1. grattarolaite (Fe$_3$O$_3$(PO$_4$)), transition: Néel: HSE06 fit to orders mean-field T_N from exchange constants fitted to magnetic orderings in HSE06 482 K, θ$_{CW}$ (HSE06, fit to magnetic configurations) -812 K, magnon band width W$_{mag}$ (HSE06 fit to spin configurations) 62 meV, spin-wave velocity v$_{sw}$ from exchange constants fitted to magnetic orders in HSE06 21.5 km s⁻¹
2. KBa2IO6 (space group Fm-3m): r2SCAN bulk modulus B 83 GPa